Simulation summary

Al2B2NAs3 (space group Cm, no. 8) / HSE06 hybrid DFT / computed band-gap energy: 0.44 eV
MnGe4 (space group Im-3m, no. 229) / MACE-MPA-0 (machine-learned potential) (remark: without LO-TO splitting) / highest phonon wavenumber at q = 0 (without LO–TO splitting): 180 1/cm
ZnTeO4 (space group P2/c, no. 13), at 8 GPa / PET-OMat-S+D3(BJ) (machine-learned potential) / cell volume per atom: 10.8 A^3/atom
La2YO3 (space group P-3m1, no. 164) / WC / density of states within about 0.2 eV of the Fermi energy: 0.479 states/eV per atom
Ti2PdSi2 (space group P4/mbm, no. 127) / DFT-LDA / density of states within about 0.2 eV of the Fermi energy: 0.533 states/eV per atom
InAlPSb (space group Pmm2), on the lattice of InGaPSb / GGA-PBEsol / min. optical phonon freq. at Γ (imag. as negative): 30.12 1/cm
W3Te (space group Pm-3n, no. 223), on the lattice of Nb3Te / r²SCAN+SOC / density of states within about 0.2 eV of the Fermi energy: 0.647 states/eV per atom
Mg6SSe2Te3 (space group Pm), +1.2% biaxial strain in the (100) plane / GGA-PBEsol / cell volume per atom: 29.1 A^3/atom
Ti3AuN (space group Pm-3m, no. 221), +2% biaxial strain in the (001) plane / r²SCAN+D3(BJ)-ATM / cell volume per atom: 14.2 A^3/atom
Sc2VAlN (space group P4/mmm, no. 123) / HSE06 hybrid DFT (remark: doubtful: it includes the strain energy of another functional's geometry) / heat of formation: -1.05 eV atom⁻¹
ditantalum silicide (Ta2Si) (space group I4/mcm, no. 140) / optB86b-vdW / density of states within about 0.2 eV of the Fermi energy: 0.560 states/eV per atom
ZnInAsSe (space group R3m), -1% biaxial strain in the (0001) plane / PBEsol+D3 / cell volume per atom: 25.0 A^3/atom
Nb2VMn3 (space group P4/mmm, no. 123) / SOGGA / cell volume per atom: 13.0 A^3/atom
AgAl4 (space group C2/m) / vdW-DF-cx / cell volume per atom: 16.6 A^3/atom
Tl2VF6 (space group Fm-3m, no. 225), +1.6% uniaxial strain along [111] / r2SCAN meta-GGA / cell volume per atom: 17.2 A^3/atom
hafnium germanate (HfGeO4) (space group I-4m2, no. 119) / DD-PBE0 / computed minimum direct energy gap: 5.995 eV